RuCp2 adsorbed on bare Re(0001), coverage 0.95 per nm², intact
functional: r2SCAN+rVV10
remark: partly dissociated, with a bond stretched by over 18%; at best metastable, as a reacted form is lower in r2SCAN+rVV10
deformation energy of the surface: 0.46 eV
deformation energy of the adsorbate: 6.09 eV
interaction energy of the deformed adsorbate and surface: -9.16 eV
nonlocal dispersion term of the adsorption energy: -1.17 eV

InMe3 adsorbed on bare monoclinic ZrO2(001), coverage 0.93 per nm², intact
functional: r2SCAN+rVV10
remark: the surface is metastable, as it has a lower form
deformation energy of the surface: 0.59 eV
deformation energy of the adsorbate: 0.97 eV
interaction energy of the deformed adsorbate and surface: -3.11 eV
nonlocal dispersion term of the adsorption energy: -0.48 eV

OH on the GaN(0001) surface with three F atoms per four top-layer Ga, adsorbed without dissociation, 0.95/nm²
functional: r2SCAN+rVV10
remark: a self-trapped state could be lower; the gap nearly closes, so it's sensitive to the cell and method; the slab has an unscreened polarization field; a bond of the surface opens
deformation energy of the surface: 1.46 eV
deformation energy of the adsorbate: 0.01 eV
interaction energy of the deformed adsorbate and surface: -3.63 eV
nonlocal dispersion term of the adsorption energy: -0.18 eV
zero-point energy change on adsorption: 0.15 eV
highest harmonic wavenumber of the adsorbate: 3784 cm-1

HNMe2 adsorbed on fluorinated α-Al2O3(0001), with 5.1 terminal F and 5.1 bridging F per nm², adsorbed without dissociation, 0.73/nm²
functional: r2SCAN+rVV10
remark: a bond of the surface opens
deformation energy of the surface: 1.18 eV
deformation energy of the adsorbate: 0.09 eV
interaction energy of the deformed adsorbate and surface: -3.22 eV
nonlocal dispersion term of the adsorption energy: -0.30 eV

methanol molecule adsorbed on the clean (100) surface of TiC, adsorbed without dissociation, 0.82/nm²
functional: r2SCAN+rVV10
deformation energy of the surface: 0.06 eV
deformation energy of the adsorbate: 0.01 eV
interaction energy of the deformed adsorbate and surface: -0.91 eV
nonlocal dispersion term of the adsorption energy: -0.20 eV
zero-point energy change on adsorption: 0.06 eV
highest harmonic wavenumber of the adsorbate: 3717 cm-1

CoCp2 adsorbed on bare In0.5Ga0.5As(110), adsorbed without dissociation, 0.69/nm²
functional: r2SCAN+rVV10
remark: the alloy is an ordered stand-in
deformation energy of the surface: 0.10 eV
deformation energy of the adsorbate: 0.12 eV
interaction energy of the deformed adsorbate and surface: -1.26 eV
nonlocal dispersion term of the adsorption energy: -0.43 eV

BCl₃ adsorption on the pristine 2×1 diamond(100) surface with symmetric dimers, adsorbed without dissociation, 0.99/nm²
functional: r2SCAN+rVV10
remark: a lower magnetic state wasn't used; at best metastable, as a reacted form is lower in r2SCAN+rVV10
deformation energy of the surface: 0.00 eV
deformation energy of the adsorbate: 0.00 eV
interaction energy of the deformed adsorbate and surface: -0.42 eV
nonlocal dispersion term of the adsorption energy: -0.32 eV
zero-point energy change on adsorption: 0.01 eV
highest harmonic wavenumber of the adsorbate: 952 cm-1

EtSH adsorbed on α-quartz SiO2(10-10) with 7.6 vicinal silanols per nm², adsorbed without dissociation, 0.76/nm²
functional: r2SCAN+rVV10
deformation energy of the surface: 0.14 eV
deformation energy of the adsorbate: 0.03 eV
interaction energy of the deformed adsorbate and surface: -0.68 eV
nonlocal dispersion term of the adsorption energy: -0.22 eV